Calculated properties

Sr2FeNbO6 (I4/m) by optPBE-vdW (remark: not the ground state) → net magnetic moment μ 0.25 Bohr magnetons per atom
FeRuPt4Ni4 (P4mm) by LDA → net magnetic moment μ 0.56 Bohr magnetons per atom